CaMg3In4 [P4/mmm], wavelength: 633, thickness: 10 by PBEsol → C* (CIE L*C*h) 1, solar-weighted absorptance of a planar surface 19 %, daylight transmittance at a film thickness of 10 nm 22 %, photon-energy span of the hyperbolic band 0.00 eV, 633 nm reflectivity contrast between light polarizations 4 points
Ca2Tl5N [P-3m1, No. 164], wavelength: 633, thickness: 10 by r2SCAN+rVV10 → C* (CIE L*C*h) 1, solar-weighted absorptance of a planar surface 30 %, daylight transmittance at a film thickness of 10 nm 24 %, photon-energy span of the hyperbolic band 0.04 eV, 633 nm reflectivity contrast between light polarizations 10 points
B2 CaCd [Pm-3m, No. 221], wavelength: 250, thickness: 10 by PBE → C* (CIE L*C*h) 5, solar-weighted absorptance of a planar surface 32 %, luminous transmittance T_lum at a film thickness of 10 nm 37 %, photon-energy span of the hyperbolic band 0.00 eV
ThTe [Pm-3m], wavelength: 633, thickness: 10 by r2SCAN+rVV10 → C* (CIE L*C*h) 14, solar-weighted absorptance of a planar surface 50 %, daylight transmittance at a film thickness of 10 nm 45 %, photon-energy span of the hyperbolic band 0.00 eV, 633 nm reflectivity contrast between light polarizations 0 points
PdTl [P6/mmm, No. 191], wavelength: 633, thickness: 10 by PBEsol → C* (CIE L*C*h) 7, solar-weighted absorptance of a planar surface 32 %, luminous transmittance T_lum at a film thickness of 10 nm 26 %, photon-energy span of the hyperbolic band 0.00 eV
Nb8Pd [Fmmm, No. 69], wavelength: 633, thickness: 10 by r2SCAN+rVV10 → C* (CIE L*C*h) 3, solar-weighted absorptance of a planar surface 30 %, daylight transmittance at a film thickness of 10 nm 20 %, photon-energy span of the hyperbolic band 0.00 eV, 633 nm reflectivity contrast between light polarizations 5 points
Ba3CdIn2 [P-3m1, No. 164], wavelength: 633, thickness: 10 by PBE → C* (CIE L*C*h) 14, solar-weighted absorptance of a planar surface 35 %, daylight transmittance at a film thickness of 10 nm 39 %, photon-energy span of the hyperbolic band 0.00 eV, 633 nm reflectivity contrast between light polarizations 0 points
Lu2Rh3Pt [R-3m, No. 166], wavelength: 633, thickness: 10 by PBEsol → C* (CIE L*C*h) 2, solar-weighted absorptance of a planar surface 35 %, daylight transmittance at a film thickness of 10 nm 16 %, photon-energy span of the hyperbolic band 0.00 eV, 633 nm reflectivity contrast between light polarizations 2 points, average C_abs/V of a small sphere in water (λ = 400–700 nm) 12.0 μm² per μm³
Ni2GaAl2 [P-3m1, No. 164], wavelength: 633, thickness: 10 by PBE → C* (CIE L*C*h) 2, solar-weighted absorptance of a planar surface 45 %, luminous transmittance T_lum at a film thickness of 10 nm 28 %, photon-energy span of the hyperbolic band 0.00 eV
BaMg2Cd2 [I4/mmm, No. 139], wavelength: 300, thickness: 10 by PBEsol → C* (CIE L*C*h) 8, solar-weighted absorptance of a planar surface 30 %, daylight transmittance at a film thickness of 10 nm 35 %, photon-energy span of the hyperbolic band 0.00 eV, 300 nm reflectivity contrast between light polarizations 18 points
LiIrSn2 [Fm-3m], wavelength: 633, thickness: 10 by PBEsol → C* (CIE L*C*h) 5, solar-weighted absorptance of a planar surface 47 %, daylight transmittance at a film thickness of 10 nm 22 %, photon-energy span of the hyperbolic band 0.00 eV, 633 nm reflectivity contrast between light polarizations 0 points, average C_abs/V of a small sphere in water (λ = 400–700 nm) 10.5 μm² per μm³
YAu2Si2 [I4/mmm], wavelength: 633, thickness: 10 by PBE → C* (CIE L*C*h) 1, solar-weighted absorptance of a planar surface 43 %, daylight transmittance at a film thickness of 10 nm 21 %, photon-energy span of the hyperbolic band 0.00 eV, 633 nm reflectivity contrast between light polarizations 3 points